Calculated properties

Calculations on CaNiP2O7 in P-1 with r2SCAN+U yield a theoretical density of 3.64 g/cm3 and an energy relative to the most stable decomposition products of 5 meV/atom.
With HSE06+D3, we obtain for chalcopyrite CdGeAs<sub>2</sub> a computed direct gap E<sub>g</sub>^dir of 0.70 eV, a theoretical density of 5.73 g/cm3 and an energy relative to the most stable decomposition products of -11 meV/atom. In the lab, it shows a band gap of 0.53 eV and a density of 5.6 g/cm³ (crystalline state).
Calculations on Ag<sub>16</sub>Hg<sub>7</sub>PdGe<sub>8</sub>S<sub>32</sub> in #1 with r2SCANh yield a ΔE<sub>f</sub> of -0.32 eV per atom.
Calculations on neutral V<sub>Ag</sub> in AgMg<sub>2</sub>GaTe<sub>4</sub> in #121 with r2SCAN+rVV10 yield a M<sub>tot</sub>(with vacancy) − M<sub>tot</sub>(pristine) of 0.00 μ_B.
With HSE06, we obtain for BaMg<sub>2</sub>S<sub>3</sub> in #12 a computed electronic band gap of 2.91 eV.
Calculations on the (101) YPd surface in #63 with r2SCAN yield an electron work function of 3.30 eV.
With HSE06, we obtain for Co2Sn3Se3 in R-3 a computed electronic band gap of 0.93 eV.
Calculations on Ge on Te's site in AgCd2AlTe4 in I-42m with the study of a defect (r2SCAN+rVV10, against HSE06's band edges) yield a ΔH<sub>f</sub> of the defect at E<sub>F</sub> = E<sub>VBM</sub> + E<sub>g</sub>/2 in its most favorable growth limit of 2.27 eV.
With r2SCAN+rVV10, we obtain for K3Er4Cu5Te10 in Pmn21 a bulk modulus B<sub>0</sub> of 39 GPa.
With r2SCAN+rVV10, we obtain for aragonite-type LaBO<sub>3</sub> an elongation of the Wulff shape of 1.03, an equilibrium morphology flatness of 1.24, a largest {hkl} Wulff area fraction of 30 %, an average surface energy of the equilibrium crystal shape of 1.081 J/m2, an energy of formation for a particle 5 nanometres in size of -3.282 eV per atom and a sphericity of the Wulff shape of 0.92.
With r2SCAN, we obtain for Rh5Pt2 in I4/mmm a ΔE<sub>f</sub> of -0.01 eV per atom.
Calculations on NbW<sub>4</sub> in #12 with r2SCAN yield a bulk modulus B<sub>0</sub> of 289 GPa.